DFT (r2SCAN) predicts that PtSiS (space group Pca21) (at 10 GPa) has a longest distance from S to its first shell of neighbours of 2.443 Å and a change in volume of -5.402 %.
DFT (r2SCAN) predicts that Sr2AuBiO6 (space group C2/m) has a volume of 15 Å³/atom.
DFT (LDA) gives boron monoselenide (space group R-3m) (at 0.5 GPa) a calculated band gap of 1.5 eV.
hybrid DFT (HSE06) gives Pd2PtIn3 (space group P-3m1) a volume of 18 Å³/atom.
DFT (r2SCAN) predicts that In2B5N6P (space group R3m) (remark: without LO-TO splitting) has a top optical phonon of 1267 cm-1.
PET-MAD-S 1.6 (machine-learned potential) predicts that Ca3GeF2 (space group Cmcm) has a bulk modulus of 42 GPa.
PET-MAD-S 1.6 (machine-learned potential) predicts that BaCu2Sn2 (space group C2/m) has a shear modulus (Hill average) of 27.30 GPa, a Young's modulus (Hill average) of 67.42 GPa, a Poisson's ratio (Hill average) of 0.235, a longitudinal speed of sound in a polycrystal of 3.410 km/s, a transverse speed of sound in a polycrystal of 2.008 km/s and an elastic Debye temperature of 227.8 K.
DFT (PBEsol) gives Sc3HfAl8 (space group P3m1) a volume of 18 Å³/atom.
DFT (LDA) predicts that Ti4Si2CN (space group P-3m1) has a density of states within about 0.2 eV of the Fermi level of 0.393 states/eV per atom.
LAK gives ScAgCuAl (space group F-43m) an energy of formation of -0.3 eV/atom.
MS-B86bl predicts that NaLi4NBr2 (space group R-3m) has a calculated band gap of 1.9 eV.
rigid-ion Morse (force field) gives SrGe4O9 (space group C2) a lowest optical phonon at the zone centre (negative if imaginary) of 51.46 cm⁻¹.